Q: What does r²SCAN give for an O atom (bonded to 1 In and 2 Ga; 2.52 Å from the defect) at an O vacancy with one H 2.6 Å away (charge -1; as H on metal; the missing O was bonded to 3 In and 1 Ga; the metals nearest to the vacant site are In at 1.7 Å, Ga at 2.2 Å, In at 2.2 Å, Ga at 2.5 Å and Ga at 3.5 Å) in amorphous oxide of In and Ga in the atomic ratio 2:1 (remark: not checked against measurements; a learned potential made the glass; metals trap two of the electrons, and in HSE06 such forms are almost never as stable as charge +1; without the cell's charged background, about 0.2 eV higher per unit of positive charge; with the core hole its sign may differ)?
A: The O 1s BE shift (initial state only) vs. mean O BE of the defect-free film is 0.67 eV and the initial-state contribution to the O 1s binding energy shift, referenced to the same atom with no defect present is 0.12 eV.

Task: estimate the r²SCAN result for an O atom (bonded to 3 Ga; 3.09 Å from the defect) at an O vacancy (charge 0; the missing O was bonded to 1 In and 2 Ga; nearest metals Ga at 1.6 Å, Ga at 1.6 Å, In at 2.3 Å, Ga at 3.5 Å and Ga at 3.8 Å) in amorphous multicomponent oxide with In, Ga and Zn cations in a mole ratio of 2:3:1 (remark: not checked against measurements; a learned potential made the glass; with the core hole its sign may differ).
Answer: O 1s BE shift (initial state only) vs. mean O BE of the defect-free film -0.12 eV and initial-state contribution to the O 1s binding energy shift, referenced to the same atom with no defect present -0.10 eV

Task: estimate the r²SCAN result for an O atom (bonded to 1 In, 1 Ga and 1 Zn; 2.79 Å from the defect) at an O vacancy (charge 0; the missing O was bonded to 1 Ga and 3 Zn; nearest metals Zn at 1.6 Å, Ga at 1.7 Å, Zn at 2.3 Å, Zn at 2.5 Å and In at 3.2 Å) in amorphous multicomponent oxide with In, Ga and Zn cations in a mole ratio of 3:2:1 (remark: not checked against measurements; a learned potential made the glass; with the core hole its sign may differ).
Answer: O 1s BE shift (initial state only) vs. mean O BE of the defect-free film 0.00 eV and initial-state contribution to the O 1s binding energy shift, referenced to the same atom with no defect present 0.10 eV

Q: What does r²SCAN give for an O atom (bonded to 2 Ga and 1 Zn; 2.77 Å from the defect) at an O vacancy holding two H (charge 0; as two H on metals; the missing O was bonded to 3 Ga; nearest metals Ga at 1.9 Å, Ga at 2.1 Å, Ga at 2.6 Å, Ga at 3.0 Å and Ga at 3.4 Å) in amorphous oxide of Ga and Zn in the atomic ratio 5:1 (remark: not checked against measurements; a learned potential made the glass; with the core hole its sign may differ)?
A: The O 1s BE shift (initial state only) vs. mean O BE of the defect-free film is -0.39 eV and the initial-state contribution to the O 1s binding energy shift, referenced to the same atom with no defect present is 0.14 eV.